Crystal; Symmetry; Case; Theory; Remark; Result
IrCoGe4; P4/mmm; -; r²SCAN; -; density of states within about 0.2 eV of the Fermi level 0.380 states/eV per atom
Nb5S2; I4/mmm; neutral Nb vacancy (4-fold site), 35-atom cell; HSE06; -; density of states within about 0.4 eV of the Fermi level 0.520 states/eV per atom
(100)-oriented ZrTa2C surface; Cmmm; 7.2 Å film; MGGAC; -; density of states within about 0.2 eV of the Fermi level 0.761 states/eV per atom
Zr5NiSb3; P63/mcm; -; HISS; doubtful: the cells may be in different spin or electronic states, so their differences needn't come from the stated change; density of states within about 0.4 eV of the Fermi level 0.455 states/eV per atom